Within DD-RSH-CAM, interstitial P in 3C-SiC in F-43m (remark: a lower state may be missing; this method missed its lab check) is found to have a highest stable charge state of 5 e.
Ir on Ga's site in ZnInGaO4 in R3m was studied in DD-RSH-CAM (remark: a charge may not be stable; the carriers may be the host's own), where its highest stable charge state equals 4 e.
Na on Ti's site in rutile TiO2 in P42/mnm was studied in DD-RSH-CAM (remark: a further charge may be stable), where its highest stable charge state equals 1 e and its lowest charge state that is stable equals -3 e.
Within r2SCAN with HSE06 band edges, the point defect Na_{Si} in zincblende Ge0.5Si0.5 (remark: a further charge may be stable) is found to have a highest stable charge state of 0.00 e and a lowest charge state that is stable of -2 e.
The point defect F_{i} in monoclinic HfO2 in P21/c was studied in DD-RSH-CAM (remark: a lower state may be missing; the guest may have taken a host atom's site; this method missed its lab check), where its highest stable charge state equals 1 e.
Within DD-RSH-CAM, the point defect Cr_{Pb} in macedonite (PbTiO3) (remark: a further charge may be stable; this method missed its lab check) is found to have a highest stable charge state of 3 e and a lowest charge state that is stable of 0.00 e.
The point defect F_{i} in monoclinic Ga2O3 was studied in DD-RSH-CAM (remark: a lower state may be missing; the guest may have taken a host atom's site; the carriers may be the host's own; a charge may not be stable; this method missed its lab check), where its highest stable charge state equals 3 e.
Within DD-RSH-CAM, Er on B's site in h-BN in P63/mmc (remark: a charge may not be stable) is found to have a highest stable charge state of 2 e.
Within DD-RSH-CAM, the point defect P_{Zr} in ordered Hf0.5Zr0.5O2 in P21 (an ordered alloy) (remark: this method missed its lab check) is found to have a highest stable charge state of 1 e and a lowest charge state that is stable of -1 e.
W on Ti's site in Pb2ZrTiO6 in R3m was studied in r2SCAN with HSE06 band edges (remark: a further charge may be stable), where its highest stable charge state equals 2 e and its lowest charge state that is stable equals 0.00 e.
Within DD-RSH-CAM, the point defect Cu_{Be} in wurtzite BeO (remark: the carriers may be the host's own; a charge may not be stable; this method missed its lab check) is found to have a highest stable charge state of 2 e.
The point defect Ag_{In} in ordered In0.125Al0.875N in Cm (an ordered alloy) was studied in DD-RSH-CAM, where its highest stable charge state equals 1 e and its lowest charge state that is stable equals -2 e.
Interstitial N in GeSi3 in P-4m2 (an ordered alloy) was studied in r2SCAN with HSE06 band edges (remark: a lower state may be missing; this method missed its lab check), where its highest stable charge state equals 1 e and its lowest charge state that is stable equals -1 e.
The point defect Ta_{Ti} in tetragonal BaTiO3 in P4mm was studied in r2SCAN with HSE06 band edges (remark: the perfect host is probably unstable at 0 K; a further charge may be stable; this method missed its lab check), where its highest stable charge state equals 1 e and its lowest charge state that is stable equals 0.00 e.
Within DFT-HSE06, the point defect C_{i} in 2H-MoTe2 (remark: a lower state may be missing; a charge may not be stable; this method missed its lab check) is found to have a highest stable charge state of 2 e.
The point defect Au_{i} in cubic Y2O3 was studied in DFT-HSE06 (remark: a lower state may be missing; the carriers may be the host's own; a charge may not be stable; a further charge may be stable; this method missed its lab check), where its highest stable charge state equals 5 e.